First-principles data

Formula & Symmetry & Case & Theory & Remark & Result \\
\hline
Al & Fm-3m & F-H pair (F off-centre on a vacant Al site and interstitial H), 108-site supercell, 2.19 Å apart, sharing 2 host neighbours, F beside 3 Al, H beside 4 Al & RPBE on rescaled r²SCAN geometries & not checked against measurements; may include binding to the vacancy beside F; the interaction reaches far, so further shells and periodic images may matter & binding energy (positive for attraction) 0.122 eV \\
amorphous Si3N4 with 4.3 NH2 and 4.3 NH per nm² & - & etch step (*N)3Si(NH2) + HF(g) + NH3(g) → (*N)3SiF + NH3(g) + NH3(g) (HF replacing NH2, with NH3 as the proton's relay), at the Si that starts bonded to N at 1.73, N at 1.73, N at 1.79 and N at 1.79 Å, whose 1.73 Å bond breaks, 1.16 nm² cell & RPBE//r²SCAN+rVV10 & not checked against measurements; its edge-sharing tetrahedra may be unusually reactive; one patch of a glass that a learned potential made; one site of one small amorphous model; the surface is metastable, as it has a lower form & reaction energy from separated reactants to separated products -1.15 eV; E(adsorbed products) − E(separated reactants) -1.21 eV; energy required to desorb both gaseous products 0.06 eV \\